formula	symmetry	system	theory	remark	result
Sb2Te3	No. 166	tetradymite structure, shear system (0001)[1-100], all other stresses relaxed to zero	r²SCAN+rVV10	-	strain perpendicular to the slip plane at a shear strain of 1.4% 0.0 %; strain perpendicular to the slip plane at a shear strain of 3.5% 0.4 %; strain perpendicular to the slip plane at a shear strain of 4.4% 0.7 %; strain perpendicular to the slip plane at a shear strain of 5.2% 1.0 %; strain perpendicular to the slip plane at a shear strain of 6.1% 1.3 %; strain perpendicular to the slip plane at a shear strain of 7% 1.6 %
Nb	No. 229	fully relaxed (112)[11-1] shear deformation	r2SCAN	the structure may change to another form before the highest stress	strain perpendicular to the slip plane at a shear strain of 4.4% 1.7 %; strain perpendicular to the slip plane at a shear strain of 5.2% 2.0 %; strain perpendicular to the slip plane at a shear strain of 6.1% 2.2 %; strain perpendicular to the slip plane at a shear strain of 7% 2.9 %; strain perpendicular to the slip plane at a shear strain of 7.9% 3.1 %; strain perpendicular to the slip plane at a shear strain of 8.3% 3.2 %